Calculated properties

Formula  Space group  Theory  Heat of formation [eV per atom]
CuGe$_2$HfScSe$_6$  Pmn2$_1$  r2SCAN+D4  -0.94